Calculated properties

Calculations on Fe3SeO6 in P-1 with r2SCAN meta-GGA yield a magnetization M of 0.00 μB per atom. With TPSS, we obtain for TiZn2 in P63/mmc (-1% uniaxial strain along [11-20]) a magnetization M of 0.42 μB per atom. Calculations on tetragonal CaO6Ru2Sr in No. 123 (pressurized to 12 GPa) with HSE03 (remark: doubtful) yield a magnetization M of 0.40 μB per atom. With DFT-LDA, we obtain for tetragonal ClOPr in No. 129 ((001) in-plane biaxial strain of +3%) a magnetization M of 0.67 μB per atom. With DFT (PBE), we obtain for hexagonal Co2Ge2IrPd in No. 187 a magnetization M of 0.38 μB per atom. With DFT (PBE), we obtain for Fe3TlSn in Pnma a magnetization M of 1.37 μB per atom. With r2SCAN meta-GGA, we obtain for RbK2Mn2F7 in I4/mmm (remark: not the ground state) a magnetization M of 0.83 μB per atom. With DFT (PBE), we obtain for cubic Ba2MnO6Ti in No. 225 (remark: not the ground state) a magnetization M of 0.30 μB per atom. With PW91, we obtain for B2 MnNi (in the unit cell of NiGa) a magnetization M of 2.18 μB per atom. Calculations on BaMnGe3O9 in P-6c2 with PBE+U yield a magnetization M of 0.00 μB per atom. With AM05, we obtain for Fe2Pt3Ni3 in P-4m2 (-3% biaxial strain in the (001) plane) a magnetization M of 1.16 μB per atom. With RPBE, we obtain for orthorhombic FeMnNi3Pd3 in No. 38 ((001) in-plane biaxial strain of -1.5%) a magnetization M of 1.21 μB per atom.